Computed values

CrOCl (Pmmn) / r²SCAN+rVV10 / G: 35.7 GPa / modulus of elasticity: 86.6 GPa
KBi3O4F2 (Cm) / HSE / calculated smallest direct band-gap energy Eg,dir: 3.96 eV